MACE-MPA-0 (machine-learned potential) run on Ir3PtGe2Si2 (Amm2) (remark: without LO-TO splitting) finished: highest Γ-point phonon frequency = 289 cm^-1